Simulation summary

| crystal | space group | case | functional | total magnetic moment of the cell with one extra Mg atom relative to the pristine cell [μB] |
|---|---|---|---|---|
| Fe3AlSi2 | P4/mmm | interstitial Mg | DFT (r2SCAN) | 7.57 |
| tetragonal Cu3 N5 Sr6 | P4_2mc | Mg in an interstitial position | DFT (r2SCAN) | 0.00 |
| trigonal Cd5 Se4 Te1 | P3m1 | Mg in an interstitial position | r2SCAN+rVV10 | 0.00 |